Computed values

Zr5Sb3I (P6_3/mcm, #193) by HSE -> computed band gap 0.00 eV
Li3InAl4Te8 (P-4) by HSE -> computed band gap 1.06 eV